Calculated properties

Formula; Space group; System; Method; Result
LaInF6; Fm-3m; +2% biaxial strain in the (001) plane, other dimensions held; vdW-DF3-opt1; "energy relative to the unstrained structure 10.11 meV atom⁻¹; mean in-plane stress σ∥ (positive = tensile) 3.633 GPa"
Ge2S8SiSn; #81; -; PBEsol; "mass per unit volume 3.156 g/cm³; average nearest-neighbor distance ⟨dNN⟩ 2.204 Å; a 5.602 Å; unit cell dimension c 9.195 Å; mean distance between the sulfur site and the 2 closest atoms 2.255 Å"